orthorhombic SrCa₂Pd₃O₆ (space group #65) by DFT (PBEsol) → density of states within about 0.4 eV of the Fermi level 0.431 states/eV per atom
hexagonal LaYCo₆Sn₄ (space group #191) by PET-OMat-S (machine-learned potential) → shear modulus (Hill average) 68.55 GPa, Young's modulus (Hill average) 171.9 GPa, elastic constant C11 191.3 GPa, elastic constant C12 57.90 GPa, elastic constant C13 75.57 GPa, elastic constant C33 262.5 GPa